Computed values

the gas-phase ion-pair formation e⁻ + Si(OMe)(OEt) → Si(OEt)⁺ + OCH3⁻ + e⁻ | ωB97M-V//ωB97X-D3(BJ) (remark: not checked against measurements) | thermochemical threshold E_th(0 K) 9.23 eV
gas-phase ion-pair formation e⁻ + HfCp2H → HfCp2⁺ + H⁻ + e⁻ | r2SCAN-D4//ωB97X-D3(BJ) (remark: not checked against measurements) | thermochemical threshold E_th(0 K) 7.99 eV
ion-pair production in the gas phase (e + WHF → WF⁺ + H⁻ + e) | PBE0-D3(BJ)//ωB97X-D3(BJ) (remark: not checked against measurements) | thermochemical threshold E_th(0 K) 10.49 eV
gas-phase dissociative electron attachment e⁻ + ZnCpEt → ZnEt + Cp⁻ | r2SCAN-D4//ωB97X-D3(BJ) (remark: not checked against measurements) | thermochemical threshold E_th(0 K) 1.19 eV
gas-phase dissociative electron attachment e⁻ + MgCp(NHMe) → MgCp⁻ + NHMe | r2SCAN-D4//ωB97X-D3(BJ) (remark: not checked against measurements) | thermochemical threshold E_th(0 K) 2.14 eV
the gas-phase dissociative ionization e⁻ + RuH2Cl2 → RuHCl2⁺ + H + 2 e⁻ | r2SCAN-D4//ωB97X-D3(BJ) (remark: not checked against measurements) | thermochemical threshold E_th(0 K) 11.99 eV
gas-phase dissociative electron attachment e⁻ + TiCp(OMe)3 → Ti(OMe)3 + Cp⁻ | PBE0-D3(BJ)//ωB97X-D3(BJ) (remark: not checked against measurements) | thermochemical threshold E_th(0 K) 1.16 eV
gas-phase dissociative ionization e⁻ + Mo(cod) → Mo + cod⁺ + 2 e⁻, cod: 1,5-cyclooctadiene | ωB97M-V//ωB97X-D3(BJ) (remark: not checked against measurements) | thermochemical threshold E_th(0 K) 10.10 eV
gas-phase dissociative electron attachment e⁻ + TaCl4(StBu) → TaCl4 + StBu⁻ | B2GP-PLYP-D3(BJ)//ωB97X-D3(BJ) (remark: not checked against measurements) | thermochemical threshold E_th(0 K) 1.00 eV
gas-phase electron-impact dissociative ionization TeCl(SH) + e⁻ → SH⁺ + TeCl + 2e⁻ | B2GP-PLYP-D3(BJ)//ωB97X-D3(BJ) (remark: not checked against measurements) | thermochemical threshold E_th(0 K) 12.47 eV
gas-phase dissociative electron attachment e⁻ + SiMe(NH2) → Si(NH2) + CH3⁻ | B2GP-PLYP-D3(BJ)//ωB97X-D3(BJ) (remark: not checked against measurements) | thermochemical threshold E_th(0 K) 3.07 eV
gas-phase dissociative electron attachment e⁻ + ZnPh → Zn + Ph⁻ | ωB97M-V//ωB97X-D3(BJ) (remark: not checked against measurements) | thermochemical threshold E_th(0 K) -0.09 eV
the gas-phase dissociative ionization e⁻ + Sn(CH2SiMe3)Cl3 → Sn(CH2SiMe3)Cl2⁺ + Cl + 2 e⁻ | PBE0-D3(BJ)//ωB97X-D3(BJ) (remark: not checked against measurements) | thermochemical threshold E_th(0 K) 11.00 eV
gas-phase ion-pair formation e⁻ + TaCl4(NHtBu) → TaCl4⁻ + NHtBu⁺ (rearranged) + e⁻ | PBE0-D3(BJ)//ωB97X-D3(BJ) (remark: not checked against measurements; a ground state's spin is unsure) | thermochemical threshold E_th(0 K) 6.55 eV
gas-phase dissociative electron attachment e⁻ + GeH2(NHMe2) → GeH(NHMe2)⁻ (as loosely held pieces) + H | CCSD(T)//ωB97X-D3(BJ) (remark: not checked against measurements) | thermochemical threshold E_th(0 K) 2.68 eV
gas-phase dipolar dissociation e⁻ + Rh(CO)(N2) → Rh(CO)⁻ + N2⁺ + e⁻ | ωB97M-V//ωB97X-D3(BJ) (remark: not checked against measurements; unsure, as CCSD(T) disagrees) | thermochemical threshold E_th(0 K) 15.82 eV
gas-phase dissociative electron attachment e⁻ + Al(allyl)2 → Al(allyl) + allyl⁻ | ωB97M-V//ωB97X-D3(BJ) (remark: not checked against measurements) | thermochemical threshold E_th(0 K) 0.56 eV
appearance of Cl⁺ from gaseous SiCl2(OH) under electron impact (co-products: SiCl(OH) + 2 e⁻) | r2SCAN-D4//ωB97X-D3(BJ) (remark: not checked against measurements) | thermochemical threshold E_th(0 K) 16.06 eV
gas-phase dissociative electron attachment e⁻ + InMe2Et → InMeEt + CH3⁻ | r2SCAN-D4//ωB97X-D3(BJ) (remark: not checked against measurements) | thermochemical threshold E_th(0 K) 2.52 eV
gas-phase dipolar dissociation e⁻ + Pt(CO)2(NH3) → Pt(CO)2⁻ + NH3⁺ + e⁻ | B2GP-PLYP-D3(BJ)//ωB97X-D3(BJ) (remark: not checked against measurements) | thermochemical threshold E_th(0 K) 9.67 eV
reaction IF6(g) + e⁻ → IF5(g) + F⁻(g) | ωB97M-V//ωB97X-D3(BJ) (remark: not checked against measurements) | thermochemical threshold E_th(0 K) -2.30 eV
gas-phase dissociative ionization e⁻ + AlBr3(py) → AlBr2(py)⁺ + Br + 2 e⁻, py: pyridine | r2SCAN-D4//ωB97X-D3(BJ) (remark: not checked against measurements) | thermochemical threshold E_th(0 K) 10.07 eV
gas-phase dissociative electron attachment e⁻ + C5Me5H → C9H13 (SMILES CC1=C(C)C(C)=C(C)[CH]1) + CH3⁻, parent molecule: pentamethylcyclopentadiene | ωB97M-V//ωB97X-D3(BJ) (remark: not checked against measurements) | thermochemical threshold E_th(0 K) 2.82 eV
gas-phase TaO(OH)⁺ production via e⁻ + TaO(OH)2 → TaO(OH)⁺ + OH + 2e⁻ | PBE0-D3(BJ)//ωB97X-D3(BJ) (remark: not checked against measurements) | thermochemical threshold E_th(0 K) 13.00 eV
the gas-phase ion-pair formation e⁻ + RhCp(N2) → RhCp⁻ + N2⁺ + e⁻ | r2SCAN-D4//ωB97X-D3(BJ) (remark: not checked against measurements; a ground state's spin is unsure) | thermochemical threshold E_th(0 K) 15.99 eV
gas-phase dissociative ionization e⁻ + AlMe2(CF3) → AlMe2 + CF3⁺ + 2 e⁻ | PBE0-D3(BJ)//ωB97X-D3(BJ) (remark: not checked against measurements) | thermochemical threshold E_th(0 K) 12.40 eV
the gas-phase ion-pair formation e⁻ + MoO2Cl(OEt) → MoO2Cl⁻ + OEt⁺ (rearranged) + e⁻ | PBE0-D3(BJ)//ωB97X-D3(BJ) (remark: not checked against measurements; a ground state's spin is unsure) | thermochemical threshold E_th(0 K) 8.00 eV
gas-phase InCl3⁺ production via e⁻ + InCl3(CO) → InCl3⁺ + CO + 2e⁻ | ωB97M-V//ωB97X-D3(BJ) (remark: not checked against measurements) | thermochemical threshold E_th(0 K) 11.35 eV
appearance of F⁺ from gaseous SiFI2 under electron impact (co-products: SiI2 + 2 e⁻) | ωB97M-V//ωB97X-D3(BJ) (remark: not checked against measurements) | thermochemical threshold E_th(0 K) 22.03 eV
InCl2⁻ formation through loss of neutral NH2 in DEA to gaseous InCl2(NH2) | B2GP-PLYP-D3(BJ)//ωB97X-D3(BJ) (remark: not checked against measurements) | thermochemical threshold E_th(0 K) -0.47 eV
gas-phase ion-pair formation e⁻ + SiPh(OMe)3 → Si(OMe)3⁺ + Ph⁻ + e⁻ | B2GP-PLYP-D3(BJ)//ωB97X-D3(BJ) (remark: not checked against measurements) | thermochemical threshold E_th(0 K) 9.53 eV
ion-pair production in the gas phase (e + WO2F → WOF⁺ + O⁻ + e) | ωB97M-V//ωB97X-D3(BJ) (remark: not checked against measurements) | thermochemical threshold E_th(0 K) 14.35 eV